According to PBEsol, the band of the O-H stretch of weakly hydrogen-bonded OH bonded to Si (one mode per cell) at the reacting site before the step O-MoCl4* + H2O → O-MoCl3(OH)* + HCl (earlier: MoCl5 binds at O-H and loses Cl as HCl) on α-cristobalite SiO2(101) with 4.9 single silanols per nm² (1.6 nm² cell) (remark: such values missed their lab check in r2SCAN+rVV10) has a harm. freq. of 3494 cm⁻¹.

According to rev-vdW-DF2, the band of the umbrella of CH3 bonded to Ir (one mode per cell) at the reacting site after the step Pt(MeCp)Me3 → Pt(MeCp)Me2* + Me* on uncovered (111) face of iridium (computational cell 1.0 nm² in area) (remark: not checked against measurements; other bonds also changed, which the equation doesn't show; the product may have lower forms) has an infrared band strength per cell for out-of-plane polarisation of 0.4 km/mol.

At the HSE06 on r2SCAN geometries level, an O atom (bonded to 2 Ga and 1 Zn at 1.82 to 2.06 Å) in Ga-Zn-O in the amorphous phase (Ga:Zn at. ratio 1:1) (no defects, quench #3) (remark: such values missed their lab check; a learned potential made the glass) shows a nuclear quadrupole coupling constant C_Q of ¹⁷O of 5.57 MHz.

According to HSE06 on r2SCAN geometries, Ni_i in amorphous La2Si2O7 (charge q = 0, average of all cells) (remark: not checked against measurements; a learned potential made the glass) has a ΔE‡ for 10 Å migration from the lowest-energy site of 1.87 eV.

According to PBEsol ΔSCF on r2SCAN+rVV10 geometries, a surface O atom (bonded to Zn, and to Si of the adsorbate; 1.3 Å above the adsorbate-free surface's top heavy atom) beside the adsorbed product of the step SiH3* → SiH2* + H* (earlier: SiH3(NiPr2) dissociates at its bond to NiPr2) on bare wurtzite ZnO(10-10) (coverage 0.75 per nm²) (remark: its lab check passed, but had no case like this; the product may have lower forms) has an O 1s core-level binding energy (CLBE, from the surface's pre-adsorption vacuum level, aligned to one measured peak) of 535.49 eV and an O 1s core-level shift with respect to the substrate line of -0.13 eV.

At the transition-state theory on RPBE with PBEsol's prefactor level, a single Mn adatom at a B step (with a triangular microfacet) of Pt(111) (remark: the same calculation in r2SCAN+rVV10 missed its lab check on barriers; the prefactor is assumed, and may be tenfold off) shows a k_ex,down per path (T = 25 °C) of 870 s⁻¹, a k_ex,down per path (T = 100 °C) of 70000 s⁻¹, a k_ex,down per path (T = 250 °C) of 1e+07 s⁻¹ and a k_ex,down per path (T = 400 °C) of 1.6e+08 s⁻¹.

According to HSE06 on r2SCAN geometries, F-43m CdTe containing 9.0×10²⁰ cm⁻³ of Cu_Cd defects (6.25% of Cd sites) (neutral dopants in a periodic supercell, lattice constants fixed at the undoped r2SCAN+rVV10 values, without SOC) (remark: not checked against measurements) has a depth of the Fermi level below the VBM (pristine host, same hole density, compensating jellium) of 0.209 eV.

At the RPBE//rev-vdW-DF2 level, MoCl5* → MoCl4* + Cl* on the Mo/Si-terminated (110) surface of tetragonal MoSi2 (remark: this method puts whole depositions too far uphill) shows a ΔE_rxn (species adsorbed separately) of -0.53 eV.